Calculated properties

monoclinic Tl3PaPu2S6 in C2/m, monoclinic by r²SCAN+rVV10 => electrons per atom (filled shells, Tl 6s) 1.9, band centre from the Fermi level (filled shells, Tl 6s) -5.82 eV, electrons per atom (filled shells, Tl 6p) 0.9, electrons per atom (filled shells, Pa 6d) 2.4, electrons per atom (filled shells, Pa 5f) 1.8, band centre from the Fermi level (filled shells, Pa 5f) -1.47 eV
monoclinic NaEuP4O12 in P2_1/c, monoclinic by r²SCAN => electrons per atom (filled shells, Eu 5d) 1.1, band centre from the valence band top (filled shells, Eu 5d) -3.48 eV, electrons per atom (filled shells, Eu 4f) 6.1, band centre from the valence band top (filled shells, Eu 4f) -0.67 eV, electrons per atom (filled shells, P 3p) 1.1, band centre from the valence band top (filled shells, P 3p) -5.57 eV
BaMn2Fe4O11 in Cc by r²SCAN+U => electrons per atom (filled shells, O 2p) 5.1, band centre from the valence band top (filled shells, O 2p) -3.18 eV
CaY5Bi6 in C2/m by r²SCAN+rVV10 => electrons per atom (filled shells, Y 4d) 1.9, electrons per atom (filled shells, Bi 6s) 1.6, band centre from the Fermi level (filled shells, Bi 6s) -10.24 eV, electrons per atom (filled shells, Bi 6p) 4.0, band centre from the Fermi level (filled shells, Bi 6p) -1.67 eV